Calculated properties

Formula & Case & Theory & Remark & Energy cost of removal at the easiest site found, with any ligands abstracted from the surface [eV] \\
\hline
rearranged form of bare β-Si3N4(0001), after adsorbing 18.7 H per nm² & removal of one surface atom as NH3(g), 1.50 nm² cell & RPBE//r2SCAN+rVV10 & not checked against measurements; a rebuilt layer, which a real surface needn't reach; an upper bound & 0.93 \\